First-principles data

Task: estimate the AM05 result for tetragonal SiS2 in I-42d (+2.25% uniaxial strain along [110], other dimensions held).
Answer: computed minimum vertical band gap 3.263 eV

Q: What does DFT (r2SCAN) give for monoclinic AgHgPO4 in Pc?
A: The density is 6.129 g/cm^3, the ⟨d_NN⟩ is 1.726 Å, the cell parameter along the b axis is 6.091 Å, the c lattice constant is 8.373 Å, the conventional-cell β is 129.0 deg and the average O-site bond length (first coordination sphere) is 1.548 Å.

Q: What does DFT (PBEsol) give for orthorhombic RuAl7 in Cmmm?
A: The volume per atom is 15 Å^3/atom.

Q: What does DFT (r2SCAN) give for KCd2InTe3Se in Cm?
A: The effective mass of electrons is 0.14 m_e.

Q: What does hybrid DFT (HSE06) give for tetragonal Rb2SrMgSb2 in P-4m2 (on the lattice of Rb2CaMgSb2)?
A: The computed bandgap energy is 1.8 eV.

Task: estimate the hybrid DFT (HSE06) result for rhombohedral HfNbC in R3m.
Answer: computed bandgap energy 0.0 eV

Task: estimate the DFT (PBEsol) result for hexagonal Mg2NiAl3 in P6_3/mmc.
Answer: computed bandgap energy 0.0 eV

Task: estimate the DFT (r2SCAN) result for tetragonal Sr5Sb2OTe in P4/mmm.
Answer: effective mass of electrons 0.26 m_e